{"compound": "SrAs", "space_group": "P-6m2", "method": "r2SCAN+rVV10 and r2SCAN", "mean ε∞": 8.16}